First-principles data

Ga2O3 in the amorphous phase, Ga atom (with a share of the trapped electrons; neighbours O at 1.83, 1.89 and 1.97 Å; nearest metal Ga at 2.45 Å; 1.73 Å from the defect) at an O vacancy (charge 0; the missing O was bonded to 3 Ga; nearest metals Ga at 1.3 Å, Ga at 1.7 Å, Ga at 3.0 Å, Ga at 3.2 Å and Ga at 3.3 Å) / LAK on r2SCAN geometries (remark: such values missed their lab check; a learned potential made the glass; includes a lasting rearrangement of the glass) / nuclear quadrupole coupling constant C_Q of ⁷¹Ga -34.8 MHz / quadrupole asymmetry parameter η 0.23
amorphous InGaZnO4, Ga atom (bonded to 4 O; 3.49 Å from the defect) at an O vacancy holding one H (charge +1; as H on metal; the missing O was bonded to 1 Ga and 3 Zn; nearest metals Zn at 1.8 Å, Zn at 1.9 Å, Zn at 2.6 Å, Ga at 3.0 Å and In at 3.4 Å) / LAK on r2SCAN geometries (remark: such values missed their lab check; a learned potential made the glass) / nuclear quadrupole coupling constant C_Q of ⁷¹Ga -11.1 MHz
In-Ga-Zn oxide (amorphous, 1:4:1 metal atomic ratio), Ga atom (bonded to 4 O; 2.54 Å from the defect) at interstitial H (charge +1; as a hydroxyl; nearest metals Ga at 2.3 Å, Zn at 2.5 Å, Ga at 2.5 Å, Ga at 2.5 Å and Zn at 2.8 Å) / HSE06 on r2SCAN geometries (remark: such values missed their lab check; a learned potential made the glass) / nuclear quadrupole coupling constant C_Q of ⁷¹Ga 16.7 MHz
gallium zinc oxide (amorphous, 5 Ga per 1 Zn), Ga atom (bonded to 5 O at 1.83 to 2.15 Å), defect-free, quenched sample 1 / r2SCAN with semicore states (remark: such values missed their lab check; a learned potential made the glass) / nuclear quadrupole coupling constant C_Q of ⁷¹Ga -21.0 MHz